Computed values

Sn2TeSe3 (No. 31) was studied in r2SCAN+rVV10, where its closest Sn–Se contact distance equals 2.71 Å and its closest Sn–Te contact distance equals 2.89 Å. C36H20F8N4O8 (No. 2) was studied in r2SCAN+rVV10, where its distance between nearest carbon atoms equals 1.38 Å. LiAc2MoO6 (No. 14) was studied in r2SCAN+U, where its closest Mo–O contact distance equals 1.93 Å, its closest Li–O contact distance equals 2.10 Å and its closest Ac–O contact distance equals 2.51 Å. Within r²SCAN, Y4Ag3In (No. 166) is found to have a closest Y–Ag contact distance of 3.09 Å and a closest Y–In contact distance of 3.20 Å. Within r2SCAN+U, RbCuInF6 (No. 74) is found to have a closest Cu–F contact distance of 1.87 Å, a closest In–F contact distance of 2.06 Å and a closest Rb–F contact distance of 2.89 Å. Within r²SCAN, Sr2AmRuO6 (No. 14) is found to have a closest Ru–O contact distance of 1.96 Å, a closest Am–O contact distance of 2.20 Å and a closest Sr–O contact distance of 2.52 Å. Within r²SCAN, AgAu8Zn6 (No. 148) is found to have a closest Au–Zn contact distance of 2.59 Å and a closest Ag–Zn contact distance of 2.80 Å. VFe14Co (Cmmm) was studied in r²SCAN, where its closest Fe–Co contact distance equals 2.46 Å, its distance between nearest iron atoms equals 2.46 Å and its closest V–Fe contact distance equals 2.48 Å.